DFT results

Formula	Symmetry	System	Functional	Remark	Volume change per Hf atom (from the pure host) [Å³]
W	Im3̄m	periodically ordered alloy containing 1 Hf_W per 16 W lattice sites, uncharged W₁₅Hf ordered cell, symmetry Pm-3m	r2SCAN meta-GGA	good to about 1 Å³	3.3